Simulation summary

compound, system, functional, remark, result
H-terminated GaN(0001), "reaction SiH2(g) + H* → SiH3* (insertion in a surface bond) at a surface Ga atom, 75% H coverage of the top-layer atoms, lateral cell area 1.05 nm²", rev-vdW-DF2//r2SCAN+rVV10, not checked against measurements; a structure isn't fully relaxed, transition state energy with respect to the isolated reactants -1.26 eV
"SiO2 (amorphous, ordinary density, from bond switching)", "reaction Si-O + HF → Si-F + H-O of one molecule with one Si-O bond, for one 1.64 Å Si–O bond selected for low product energy, attacked Si coordinated by 4 O, leaving O by 2 Si, Si–O–Si angle 143°", r2SCAN on r2SCAN+rVV10 geometries, "barely checked against measurements; the glass is a bond-switching model; probably about 0.2 eV too low, to judge by coupled cluster on molecules", transition-state energy relative to the gas-phase molecule and pristine glass 0.70 eV; activation energy Ea from the lowest-energy pre-reaction state at the bond 0.96 eV
clean Cu(111) surface, "reaction AlMe3 → C3H8Al* + H* (by C-H scission; AlMe3 = trimethylaluminium) at a full inhibitor layer of acetic acid (bound by AcOH → C2H3O2* + ½ H2; 6.7 per nm²), less one molecule per cell,, 1.48 nm² supercell", r2SCAN+rVV10, "not checked against measurements; the inhibitors move aside, over an unknown barrier", "TS energy relative to separated reactants 0.30 eV; reaction barrier from the adsorbed state 1.55 eV; ΔE‡ shift of the TS level by the inhibitor (inhibited − uninhibited, best site on each) 0.39 eV; adsorbed-product state energy with respect to the isolated reactants -0.78 eV"
a-HfO2 with a surface OH coverage of 6.7 per nm², "reaction O-H* + Hf(NMe2)4 → O-Hf(NMe2)3* + HNMe2 (Hf(NMe2)4 = tetrakis(dimethylamido)hafnium) at a full inhibitor layer of aniline (bound by aniline + OH* → C6H6N* + H2O; 4.2 per nm²), less one molecule per cell,, 1.19 nm² supercell", HSE06-D3(BJ)//r2SCAN+rVV10, "not checked against measurements; a surface atom is drawn up, over an unknown barrier; an unconfirmed saddle; one patch of a glass that a learned potential made", "TS energy relative to separated reactants 0.35 eV; reaction barrier from the adsorbed state 1.36 eV; ΔE‡ shift of the TS level by the inhibitor (inhibited − uninhibited, best site on each) 2.41 eV"
amorphous SiOₓ with x = 1.75 (modelled as Si40O70), "reaction Si-Si + H2O → Si-OH + H-Si of one molecule with one Si-Si bond, at one 2.35 Å bond picked for a low product and as typical, with the attacked Si bonded to 3 O and 1 Si, and the leaving Si to 3 O and 1 Si at angles of 102°, 103° and 132° to the bond", r2SCAN+rVV10, "barely checked against measurements; the glass is a bond-switching model; other bonds change too; probably about 0.2 eV too low, to judge by coupled cluster on molecules", transition-state energy relative to the gas-phase molecule and pristine glass 1.77 eV; activation energy Ea from the lowest-energy pre-reaction state at the bond 2.40 eV
clean Mo(110) surface, "reaction InMe3 → InMe2* + Me* (InMe3 = trimethylindium) at a full inhibitor layer of butanethiol (bound by BuSH → C4H9S* + ½ H2; 5.9 per nm²), less one molecule per cell,, 1.54 nm² supercell", optB88-vdW//r2SCAN+rVV10, "not checked against measurements; the inhibitors move aside, over an unknown barrier; the top may be a constrained point on the way into the layer", TS energy relative to separated reactants 0.22 eV
OSG (SiCOH) with one methyl group per three Si atoms (modeled as Si30C10O55H30), "reaction Si-O + HF → Si-F + H-O of one molecule with one Si-O bond, average of 3 typical bonds", r2SCAN+rVV10, "barely checked against measurements; the glass is a bond-switching model; probably about 0.2 eV too low, to judge by coupled cluster on molecules; at some sites a higher saddle may lie on the way", transition-state energy relative to the gas-phase molecule and pristine glass 0.95 eV; activation energy Ea from the lowest-energy pre-reaction state at the bond 1.41 eV
a-Si3N4 with an areal density of 4.3 per nm² for NH2 and 4.3 per nm² for NH, "reaction N-H* + SiCl4 → N-SiCl3* + HCl, 1.16 nm² supercell", HSE06-D3(BJ)//r2SCAN+rVV10, r2SCAN+rVV10 missed its lab check on barriers; its edge-sharing tetrahedra may be unusually reactive; one patch of a glass that a learned potential made; the slab has a lower form, TS energy relative to separated reactants -0.58 eV
Si(111):H with one H per top Si, "etch step Cl(g) → Cl (on the site's own Si), with none of the surface's bonds parted (the first reaction of Cl• near the Si-Si back bond of (*Si)3SiCl), 1.15 nm² surface cell", RPBE//r2SCAN+rVV10, r2SCAN+rVV10 missed its lab check on barriers; a barrierless path may exist; another bond may react more easily; its electronic state is in doubt; semilocal DFT tends to lower or remove radicals' barriers; the etchant has already bound at the start; the saddle may be that of another motion; without the halogen atom's spin-orbit coupling, TS energy relative to separated reactants -0.71 eV
a-InGaZnO4 with a surface OH coverage of 6.9 per nm², "reaction HfCl4 → HfCl4* (between the inhibitors) at a full inhibitor layer of (dimethylamino)trimethylsilane (bound by SiMe3(NMe2) + H* → SiC3H9* + C2H7N; 3.4 per nm²), less one molecule per cell,, 1.16 nm² supercell", ωB97M-V//r2SCAN+rVV10, not checked against measurements; one patch of a glass that a learned potential made; the slab has a lower form; the top may be a constrained point on the way into the layer, TS energy relative to separated reactants -0.36 eV; reaction barrier from the adsorbed state 0.21 eV
bare W(110), "reaction HfCl4 → HfCl4* (between the inhibitors) at a full inhibitor layer of butyl(dimethylamino)dimethylsilane (bound by SiMe2(nBu)(NMe2) → SiC8H20N* + ½ H2; 2.0 per nm²), less one molecule per cell,, 1.48 nm² cell", r2SCAN+rVV10, not checked against measurements; the top may be a constrained point on the way into the layer, TS energy relative to separated reactants -0.55 eV; reaction barrier from the adsorbed state 0.04 eV
clean Ru(0001) surface, "reaction Ru(chd)(CO)3 → Ru(chd)(CO)2* + CO* (Ru(chd)(CO)3 = tricarbonyl(1,3-cyclohexadiene)ruthenium) at a full inhibitor layer of butanethiol (bound by BuSH → C4H9S* + ½ H2; 5.7 per nm²), 1.57 nm² supercell", rev-vdW-DF2//r2SCAN+rVV10, "not checked against measurements; from a constrained structure, not a true saddle; the inhibitors move aside, over an unknown barrier; the top may be a constrained point on the way into the layer", "TS energy relative to separated reactants 3.45 eV; ΔE‡ shift of the TS level by the inhibitor (inhibited − uninhibited, best site on each) 6.89 eV"
bare TiN(100), "reaction [C5H7O2]* + WCl5 → Cl* + [C5H7O2]WCl4* at a full inhibitor layer of acetylacetone (enol) (bound by Hacac → C5H7O2* + ½ H2; 3.4 per nm²), 1.78 nm² cell", rev-vdW-DF2//r2SCAN+rVV10, not checked against measurements, TS energy relative to separated reactants 0.84 eV
"hydroxylated m-ZrO2(-111), bridging OH coverage 4.5 nm⁻²", "reaction Zr(NMe2)4 → Zr(NMe2)3* + NMe2* (Zr(NMe2)4 = tetrakis(dimethylamido)zirconium) at a full inhibitor layer of (dimethylamino)trimethylsilane (bound by SiMe3(NMe2) + H* → SiC3H9* + C2H7N; 3.0 per nm²), less one molecule per cell,, 1.33 nm² supercell", HSE06-D3(BJ)//r2SCAN+rVV10, "not checked against measurements; from a constrained structure, not a true saddle; other bonds change too", "TS energy relative to separated reactants -0.52 eV; reaction barrier from the adsorbed state 0.82 eV; ΔE‡ shift of the TS level by the inhibitor (inhibited − uninhibited, best site on each) 1.43 eV"
organosilicate glass (SiCOH) with CH2 as a quarter of its bridges (modelled as Si32C16O48H32), "reaction Si-O + HBr → Si-Br + H-O of one molecule with one Si-O bond, at one 1.62 Å bond picked as typical, with the attacked Si bonded to 4 O, and the leaving O to 2 Si at an angle of 144° to the bond", r2SCAN on r2SCAN+rVV10 geometries, "barely checked against measurements; the glass is a bond-switching model; probably about 0.2 eV too low, to judge by coupled cluster on molecules; the attacked bond doesn't fully break", transition-state energy relative to the gas-phase molecule and pristine glass 1.79 eV; activation energy Ea from the lowest-energy pre-reaction state at the bond 1.25 eV
non-crystalline Si2N2O, "reaction Si-O + HBr → Si-Br + H-O of one molecule with one Si-O bond, one typical bond, r = 1.63 Å, θ(Si–O–Si) = 135°, nearest neighbors of attacked Si: 2 O and 2 N, of leaving O: 2 Si", rev-vdW-DF2 on r2SCAN+rVV10 geometries, "barely checked against measurements; a learned potential made the glass; probably about 0.2 eV too low, to judge by coupled cluster on molecules; the highest of 2 saddles", transition-state energy relative to the gas-phase molecule and pristine glass 3.54 eV; activation energy Ea from the lowest-energy pre-reaction state at the bond 0.27 eV
a-TiO2 with a surface OH coverage of 4.1 per nm², "reaction O-H* + MoCl5 → O-MoCl4* + HCl at a full inhibitor layer of (dimethylamino)trimethylsilane (bound by SiMe3(NMe2) + H* → SiC3H9* + C2H7N; 3.4 per nm²), less one molecule per cell,, 1.46 nm² supercell", rev-vdW-DF2//r2SCAN+rVV10, not checked against measurements; one patch of a glass that a learned potential made, "TS energy relative to separated reactants -0.03 eV; reaction barrier from the adsorbed state 0.71 eV; ΔE‡ shift of the TS level by the inhibitor (inhibited − uninhibited, best site on each) 0.67 eV; adsorbed-product state energy with respect to the isolated reactants -1.19 eV; energy of the separated products relative to the separated reactants -0.91 eV"
a-Ta2O5 with a surface OH coverage of 4.7 per nm², "reaction O-H* + MoO2Cl2 → O-MoO2Cl* + HCl, 1.27 nm² supercell", optB88-vdW//r2SCAN+rVV10, "r2SCAN+rVV10 missed its lab check on barriers; a higher saddle may lie on the way; a lower path may exist; a proton moves first, over the path's highest saddle; one patch of a glass that a learned potential made; other bonds change too; the slab has a lower form", "transition-state energy (relative to the separated reactants, after a proton's move) -1.25 eV"
wurtzite CoO(0001) with 5.7 bridging OH per nm² (a model of native cobalt oxide), "reaction O-H* + Ru(EtCp)2 → O-Ru(EtCp)* + EtCpH (Ru(EtCp)2 = bis(ethylcyclopentadienyl)ruthenium) at a full inhibitor layer of aniline (bound by aniline + OH* → C6H6N* + H2O; 3.6 per nm²), less one molecule per cell,, 1.40 nm² supercell", optB88-vdW//r2SCAN+rVV10, not checked against measurements; the reference layer relaxed to a lower form; this method nearly closes the oxide's gap, "TS energy relative to separated reactants 1.88 eV; reaction barrier from the adsorbed state 3.26 eV; ΔE‡ shift of the TS level by the inhibitor (inhibited − uninhibited, best site on each) 1.26 eV; adsorbed-product state energy with respect to the isolated reactants 0.40 eV; energy of the separated products relative to the separated reactants 1.16 eV"
amorphous hydrogenated silicon carbide (a-SiC:H) containing 42 at.% hydrogen (Si40C44H60 model), "reaction Si-H + NH3 → Si-NH2 + H2 of one molecule with one Si-H bond, one site selected for low TS energy, d(Si–H) = 1.49 Å, attacked Si with 1 H and 3 C neighbors, leaving H with 1 Si", rev-vdW-DF2 on r2SCAN+rVV10 geometries, "barely checked against measurements; the glass is a bond-switching model; probably about 0.2 eV too low, to judge by coupled cluster on molecules; the highest of 2 saddles", transition-state energy relative to the gas-phase molecule and pristine glass 1.07 eV; activation energy Ea from the lowest-energy pre-reaction state at the bond 1.38 eV
amorphous Al2O3 with 7.2 OH per nm², "reaction O-H* + MoOCl4 → O-MoOCl3* + HCl at a full inhibitor layer of acetic acid (bound by AcOH + OH* → C2H3O2* + H2O; 5.4 per nm²), less one molecule per cell,, 1.11 nm² cell", r2SCAN+rVV10, "not checked against measurements; a surface atom is drawn up, over an unknown barrier; an unconfirmed saddle; one patch of a glass that a learned potential made; the reference layer relaxed to a lower form; the slab has a lower form", "TS energy relative to separated reactants 0.75 eV; reaction barrier from the adsorbed state 1.65 eV; ΔE‡ shift of the TS level by the inhibitor (inhibited − uninhibited, best site on each) 2.01 eV"
Cu2O(100) with 5.6 bridging OH/nm² (model of native copper oxide), "reaction [C4H10O3P]* + Ru(tmm)(CO)3 → [C4H10O3P]Ru(tmm)(CO)2* + CO (Ru(tmm)(CO)3 = tricarbonyl(trimethylenemethane)ruthenium) at a full inhibitor layer of butylphosphonic acid (bound by BuPO3H2 + OH* → PC4H10O3* + H2O; 5.6 per nm²), less one molecule per cell,, 1.43 nm² supercell", r2SCAN+rVV10, "not checked against measurements; from a constrained structure, not a true saddle; other bonds change too; the reference layer relaxed to a lower form", TS energy relative to separated reactants 3.94 eV; reaction barrier from the adsorbed state 4.57 eV
non-crystalline Hf2Si2O5N2, "reaction Si-O + HF → Si-F + H-O of one molecule with one Si-O bond, at one representative 1.68 Å bond, attacked Si coordinated to 2 O and 2 N, leaving O coordinated to 1 Si and 2 Hf at 92° and 127° to that bond", r2SCAN+rVV10, "barely checked against measurements; a learned potential made the glass; other bonds change too; probably about 0.2 eV too low, to judge by coupled cluster on molecules; the search is unsure in glasses with a metal; the highest of 2 saddles; the attacked bond doesn't fully break; a higher saddle may lie on the way", transition-state energy relative to the gas-phase molecule and pristine glass 0.74 eV; activation energy Ea from the lowest-energy pre-reaction state at the bond 1.17 eV
clean (10-10) face of Al0.25Ga0.75N, "reaction NH3(g) → NH2* + H* (dissociative adsorption; NH2 goes to the Ga atom and H to the N atom) at two bonded surface atoms (bare Ga and bare N), 1.29 nm² surface cell", HSE06-D3(BJ)//r2SCAN+rVV10, r2SCAN+rVV10 missed its lab check on barriers; one random arrangement of the alloy, transition state energy with respect to the isolated reactants -0.82 eV; backward reaction barrier 1.34 eV